Crystal; Space group; System; Theory; Remark; Result
α-silicon nitride; -; B(Si), 6c site (0.09, 0.83, 0.29); r2SCAN with HSE06 band edges; -; "zero phonon line (electron capture at charge 0) 4.87 eV; relaxation energy (electron capture at charge 0) 0.77 eV; mean phonon energy (electron capture at charge 0) 95 meV; lower bound on the Huang Rhys factor (electron capture at charge 0) 8.1; classical barrier to nonradiative capture (electron capture at charge 0) 5.44 eV; emission peak if radiative (electron capture at charge 0) 4.10 eV"
L10 NiPt; -; neutral V(Ni), at the Ni-rich extreme; r2SCAN; -; formation energy 1.06 eV
4H-silicon carbide; -; (S(C)–P(C)) defect complex; r2SCAN; at or just beyond a band edge in HSE06; transition level above valence band (0/-1) 2.79 eV
Li2AuSn2; I41/amd; (101) surface, ending in Li over Au; r2SCAN; -; surface energy 0.67 J/m²
triclinic C14H18O12S2Zn; P-1, triclinic; (10-1) surface plane, O (out of CH2O2S) termination above H2O (out of H4O), 2 H (out of H4O), CH2OS (out of CH2O2S) and C; r2SCAN+rVV10; -; surface energy 0.27 J/m²
tetragonal LaMnNiGe2; I-4m2, tetragonal; (001) surface plane, a half layer of La termination above Ge; r2SCAN; -; surface energy 1.40 J/m²
monoclinic BiSb3S6; P21/m, monoclinic; (10-1) surface plane, S termination above Sb and S; r2SCAN+rVV10; -; outer atoms move out from slab middle (S) -0.05 Å
orthorhombic NH4CsF2; Pnma, orthorhombic; Cs(i), atomic chemical potentials pinned by the products of host decomposition; r2SCAN with HSE06 band edges; -; formation energy with Fermi level in mid gap 1.01 eV